According to r²SCAN, Mo at the Fe position (Mo_Fe) in FeCuGe₄ in Fmmm, orthorhombic (substituted fraction x = 1/4) has a density of states within about 0.4 eV of the Fermi level of 0.427 states/eV per atom.